Simulation summary

According to r2SCAN meta-GGA, DyAgSe₂ (dysprosium silver selenide) (I4₁md) has an ab-plane hole mass of 0.34 m0 and a hole eff. mass (c direction) of 3.5 m0.

At the r2SCAN+rVV10 level, AgTa₂S₄ (silver tantalum sulfide) (P3m1) shows an electric field gradient V_zz at Ag of -11.2 ×10²¹ V/m² and an EFG asymmetry (Ag) of 0.00.